Within PBEsol, In incorporated on the Mg sublattice in MgHfNiZn in F-43m, #216 (1 in 8) is found to have a density of states within about 0.4 eV of the Fermi level of 0.481 states/eV per atom.
Within WC, PdCuAsO in P4/nmm is found to have a density of states within about 0.4 eV of the Fermi level of 0.545 states/eV per atom.
MgCu2SiS4 in I-42m, #121 was studied in LDA, where its mean electron mass equals 0.23 electron masses.
Within HSE06, Zn substituting for Al (site 2 of 4) in Sr2Ga3Al5 in C222 (1 in 15) is found to have a substitution energy of -0.09 eV.